Calculated properties

Task: estimate the r²SCAN+rVV10 result for the RbNbCl6(11-20) surface (R-3m, No. 166) (4.8 Å thick film).
Answer: electron affinity (EA) 5.1 eV

Q: What does DFT-HSE06 give for a (10-10) film of RbVBr3 (about 13 Å thick, with K for the outermost Rb) (remark: doubtful: this k-mesh is coarse for a metal)?
A: The electron affinity (EA) is 1.6 eV.

Task: estimate the DFT-r2SCAN result for the AuGaS2(010) surface (Cc, No. 9) (12.6 Å thick film).
Answer: electron affinity (EA) 3.9 eV

Q: What does DFT-r2SCAN give for the Hg2ZnSe3(11-20) surface (P3m1, No. 156) (6.3 Å thick film)?
A: The electron affinity (EA) is 4.4 eV.

Task: estimate the DFT-PBEsol result for the ordered PbS0.6Te0.4(010) surface (R-3m, No. 166) (4.3 Å thick film).
Answer: electron affinity (EA) 3.3 eV

Task: estimate the DFT-r2SCAN result for the SrNiF4(010) surface (Cmc2_1, No. 36) (21.5 Å thick film) (remark: not the ground state).
Answer: electron affinity (EA) 3.5 eV

Task: estimate the HSE12 result for the ordered GaP0.5As0.5(010) surface (P2_1/m, No. 11) (5.9 Å thick film).
Answer: electron affinity (EA) 4.6 eV

Task: estimate the r²SCAN+rVV10 result for the Ba2CdBi2(100) surface (Cmc2_1, No. 36) (10.0 Å thick film).
Answer: electron affinity (EA) 3.1 eV

Q: What does HISS give for a two-dimensional (2D) nanosheet of ordered InSe0.5S0.5 (Imm2, No. 44) (2 monolayers)?
A: The electron affinity (EA) is 4.3 eV.

Task: estimate the LAK result for the (100) surface of LaBS3 (P21/m) (10.0 Å film).
Answer: electron affinity (EA) 3.8 eV

Q: What does DFT-r2SCAN give for the CaAg2TeSe4(110) surface (Imma, No. 74) (11.3 Å thick film)?
A: The electron affinity (EA) is 4.8 eV.

Q: What does DFT (LDA) give for a two-dimensional (2D) nanosheet of As2O3 (C2, No. 5) (3 monolayers)?
A: The electron affinity (EA) is 2.6 eV.

Q: What does DFT-r2SCAN give for the (010) surface of Ca5MgS6 (C2/m) (17.7 Å film)?
A: The electron affinity (EA) is 1.8 eV.

Task: estimate the DFT-HSE06 result for the α-PbCl2(001) surface (10.0 Å thick film).
Answer: electron affinity (EA) 4.0 eV

Task: estimate the DFT-HSE06 result for a (100)-oriented film of TiGeO4 (around 9 Å in thickness, indices relative to the ordered structure's axes).
Answer: electron affinity (EA) 3.9 eV

Q: What does DFT-PBEsol give for the YAgS2(11-20) surface (P3m1, No. 156) (10.0 Å thick film)?
A: The electron affinity (EA) is 3.2 eV.

Q: What does r²SCAN+D3(BJ)-ATM give for the (001) surface plane of baryte (BaSO4) (10.7 Å thick film)?
A: The electron affinity (EA) is 0.8 eV.

Task: estimate the HISS result for the scheelite-type ScVO4(001) surface (13.2 Å thick film).
Answer: electron affinity (EA) 4.8 eV

Task: estimate the DFT-HSE06 result for the NaCdAs(001) surface (Pnma, No. 62) (16.0 Å thick film).
Answer: electron affinity (EA) 3.0 eV

Q: What does rev-vdW-DF2 give for a two-dimensional (2D) nanosheet of Li2HfBr6 (P-31m, No. 162) (2 monolayers)?
A: The electron affinity (EA) is 4.1 eV.

Task: estimate the HISS result for the (11-20) surface of YScCu2O4 (P-3m1) (6.7 Å film).
Answer: electron affinity (EA) 1.4 eV

Q: What does DFT-HSE06 give for the Pb3SnS3Se(11-20) surface (R3m, No. 160) (10.4 Å thick film) (remark: doubtful: the cell's symmetry or starting geometry may have kept it from a lower structure)?
A: The electron affinity (EA) is 3.6 eV.

Task: estimate the HLE17 result for a sheet of InGaS3 (Cmc21) (2 layers).
Answer: electron affinity (EA) 6.0 eV

Task: estimate the TASK result for a neutral missing Cl atom in a sheet of CaPb2O2Cl2 (cell size N_atoms = 35) (remark: doubtful).
Answer: electron affinity (EA) 1.8 eV

Task: estimate the BEEF-vdW result for a two-dimensional (2D) nanosheet of YFBr2.
Answer: electron affinity (EA) 3.8 eV

Task: estimate the AM05 result for the Ca2CdSb2(010) surface (Pnma, No. 62) (9.2 Å thick film).
Answer: electron affinity (EA) 2.9 eV

Task: estimate the r²SCAN+rVV10 result for a two-dimensional (2D) nanosheet of MgBi2Te4 (R-3m, No. 166) (1 monolayer).
Answer: electron affinity (EA) 4.0 eV

Task: estimate the DFT-HSE06 result for the (010) surface of CaMnF6 (C2/m) (8.6 Å film).
Answer: electron affinity (EA) 5.9 eV

Q: What does DFT-r2SCAN give for a (001)-oriented film of Ce2S3 (roughly 8 Å in thickness, outermost S sites occupied by Se)?
A: The electron affinity (EA) is 3.8 eV.

Q: What does DFT-r2SCAN give for the (100) surface plane of Rh2O3(II) (7.2 Å thick film)?
A: The electron affinity (EA) is 4.1 eV.

Q: What does DFT-HSE06 give for a Be-on-B substitution in a sheet of UB2O6 (on 1 of 6 sublattice sites)?
A: The electron affinity (EA) is 8.2 eV.

Task: estimate the DFT-PBEsol result for the IrSbP(010) surface (P2_1/c, No. 14) (6.2 Å thick film).
Answer: electron affinity (EA) 4.6 eV